DFT results

Within transition-state theory on ωB97M-V//r2SCAN+rVV10, the reaction [C4H9O3P]H* + Ru(EtCp)2 → [C4H9O3P]Ru(EtCp)* + EtCpH (Ru(EtCp)2 = bis(ethylcyclopentadienyl)ruthenium) at a full inhibitor layer of butylphosphonic acid (bound by BuPO3H2 + OH* → PC4H10O3* + H2O; 3.3 per nm²), less one molecule per cell, on amorphous HfO₂ with 6.7×10¹⁴ OH/cm² (1.19 nm² slab cell, gas phase at 10 Pa) (remark: not checked against measurements; from a constrained structure, not a true saddle; one patch of a glass that a learned potential made; with estimated vibrations) is found to have a log10 of the net rate per site in s⁻¹, ignoring competing reactions (150 °C) of -24.8, a log10 of the net rate per site in s⁻¹, ignoring competing reactions (250 °C) of -18.4 and a log10 of the net rate per site in s⁻¹, ignoring competing reactions (350 °C) of -15.7. Within PBE0-D3(BJ), the gas-phase reaction YCl3(OMe2) → YCl3 + Me2O (remark: not checked against measurements) is found to have a bond dissociation enthalpy at 298 K of 131.6 kJ/mol and a reaction entropy at 298 K and 1 bar of 139 J/(mol K).